{"formula": "MgAuZnGa", "sg": "R3m", "xc": "DFT (r2SCAN)", "permittivity at 633 nm (ε1)": -10, "permittivity at 633 nm (ε2)": 16}
{"formula": "YNi3Be2", "sg": "P6/mmm", "xc": "DFT (r2SCAN)", "permittivity at 633 nm (ε1)": -14, "permittivity at 633 nm (ε2)": 14}